{"compound": "In2Au5", "space_group": "C2/c", "method": "DFT (PBEsol)", "lowest q = 0 optical phonon frequency ν_opt (minus sign if imaginary) [cm^-1]": 35.20}
{"compound": "Ta5WAl2C4", "space_group": "P-3m1", "system": "neutral C-on-Al antisite, 48-atom cell", "method": "DFT (PBEsol)", "DOS near EF (about ±0.4 eV) [states/eV per atom]": 0.310}
{"compound": "Ag2ThNa2Se4", "space_group": "C2/m", "system": "substitutional potassium impurity at the sodium site (K_{Na}), site fraction 1/8", "method": "HSE06 hybrid DFT", "computed largest Eg near the Fermi energy [eV]": 2.012, "computed HOMO-LUMO energy gap ΔEHL [eV]": 2.012}
{"compound": "Ru2WNbO8", "space_group": "Pmmm", "system": "neutral ruthenium vacancy (V_{Ru}) (site 2 of 2), 36-atom supercell", "method": "LAK", "DOS near EF (about ±0.4 eV) [states/eV per atom]": 0.543}
{"compound": "chalcopyrite ZnSnAs2", "space_group": "I-42d", "method": "TASK", "computed largest Eg near the Fermi energy [eV]": 0.788, "computed HOMO-LUMO energy gap ΔEHL [eV]": 0.788, "experimental value": "band gap = 0.7 eV"}
{"compound": "(100)-oriented ordered Cd0.8Zn0.2Se0.2Te0.8 surface", "space_group": "I-4m2", "system": "6.7 Å thin film", "method": "r2SCAN meta-GGA", "E_vac − E_VBM [eV]": 5.47}
{"compound": "HfNAt", "space_group": "Pmmn", "system": "nanosheet, 1-layer slab", "method": "rVV10", "remark": "doubtful", "directional harmonic mean hole mass ⟨1/mh*⟩⁻¹ [m0]": 0.513}
{"compound": "Co2HfSc", "space_group": "P4/mmm", "method": "DFT-LDA", "DOS near EF (about ±0.2 eV) [states/eV per atom]": 0.936, "average band velocity magnitude at EF [10⁵ m/s]": 3.370, "maximum spin magnetic moment on a single atom [μB]": 0.002}
{"compound": "(100)-oriented CuAg2SbSe4 surface", "space_group": "I-42m", "system": "14.3 Å thin film", "method": "DFT (PBEsol)", "E_surf [J m⁻²]": 0.46}
{"compound": "Cd2Hg3Zn3S8", "space_group": "P-4", "system": "Mg substituting for Zn (site 1 of 2), 1 in 6", "method": "DFT-LDA", "remark": "doubtful: it includes the strain energy of another functional's geometry", "substitution energy E_sub [eV]": -1.23}
{"compound": "Lu2YFr3S6", "space_group": "C2/m", "method": "HSE06 hybrid DFT", "VRH shear modulus G [GPa]": 27.55, "Young's modulus (Voigt–Reuss–Hill average) [GPa]": 68.54, "enthalpy of mixing ΔH_mix from the R-3m end members FrLuS2 and FrYS2 [meV per atom]": 0.543, "Poisson's ratio (Voigt–Reuss–Hill average)": 0.244, "polycrystalline P-wave velocity [km s⁻¹]": 3.628, "transverse elastic wave velocity in the polycrystal [km s⁻¹]": 2.111}
{"compound": "rhombohedral barium bismuthate", "method": "DFT (PBEsol)", "computed largest Eg near the Fermi energy [eV]": 0.271, "computed HOMO-LUMO energy gap ΔEHL [eV]": 0.271}
{"compound": "CdYbGe", "space_group": "P31m", "method": "HSE06 hybrid DFT", "DOS near EF (about ±0.4 eV) [states/eV per atom]": 0.094}
{"compound": "(11-20)-oriented Ga4CdSb4S surface", "space_group": "R3m", "system": "8.6 Å thin film", "method": "MACE-MPA-0+D3(BJ) (machine-learned potential)", "E_surf [J m⁻²]": 0.59}
{"compound": "Au2Sn", "space_group": "I4/mmm", "method": "DFT (PBEsol)", "V/N [Å^3/atom]": 19.4}
{"compound": "(110)-oriented AuPd3Cr surface", "space_group": "C2/c", "system": "8.6 Å thin film", "method": "HSE06 hybrid DFT", "remark": "not the ground state; doubtful: it includes the strain energy of another functional's geometry", "E_surf [J m⁻²]": 1.32}
{"compound": "CaLiAs", "space_group": "P4/nmm", "system": "neutral lithium antisite on the calcium site (Li_{Ca}), relative to the pure elements, supercell of 24 atoms", "method": "DFT-LDA", "remark": "doubtful: it includes the strain energy of another functional's geometry", "formation energy E_f [eV]": 1.78}
{"compound": "Ba2OsH6", "space_group": "Fm-3m", "system": "(111) surface, 4.6 Å film", "method": "r2SCAN meta-GGA", "electron affinity [eV]": 0.67}
{"compound": "Pt6CaB2", "space_group": "P-31m", "system": "neutral carbon in an interstitial position (C_{i}), relative to the pure elements, supercell of 27 atoms", "method": "r2SCAN+SOC", "remark": "doubtful: it includes the strain energy of another functional's geometry", "formation energy E_f [eV]": 2.27}
{"compound": "(10-10)-oriented PtTi6Ge2 surface", "space_group": "P-62m", "system": "18.6 Å thin film", "method": "r2SCAN meta-GGA", "average nearest-neighbor distance [Å]": 2.616, "film thickness (nucleus to nucleus) [Å]": 17.15, "shortest interatomic distance [Å]": 2.498}
{"compound": "(110)-oriented Pt2La3Si4 surface", "space_group": "C2/m", "system": "7.8 Å thin film", "method": "DFT (PBEsol)", "DOS near EF (about ±0.2 eV) [states/eV per atom]": 0.675}
{"compound": "Cu3CoMg2O6", "space_group": "Pm", "method": "DFT (PBEsol)", "remark": "doubtful", "V/N [Å^3/atom]": 9.7}
{"compound": "wurtzite-stannite ZnAg2SiS4", "method": "DFT (PBEsol)", "electron effective mass [m0]": 0.19}
{"compound": "SnSc2As", "space_group": "R-3m", "method": "HSE06 hybrid DFT", "DOS near EF (about ±0.4 eV) [states/eV per atom]": 0.294}